Computed values

Calculations on Hf2VC3 in P-3m1, trigonal with PET-OMat-S (machine-learned potential) yield an energy of formation of -0.76 eV per atom.